First-principles data

We ran PET-OMat-S (machine-learned potential) on GePdTi (101̄0) in P6̄2m, no. 189 (15.4-Å-thick slab) and found that its specific surface energy is 1.56 J m-2.

We ran revPBE on the (110) surface of chalcopyrite CuInS2 in I-42d (7.9 Å film) and found that its specific surface energy is 0.36 J m-2.

We ran AM05 on AlCSiTa (112̄0) in R3m, no. 160 (9.1-Å-thick slab) (remark: doubtful: it includes the strain energy of another functional's geometry) and found that its specific surface energy is 2.21 J m-2.

When Cu₂Mn (0001) in P3̄m1, no. 164 (6.2-Å-thick slab) is calculated with MACE-MPA-0 (machine-learned potential), the specific surface energy is 1.36 J m-2.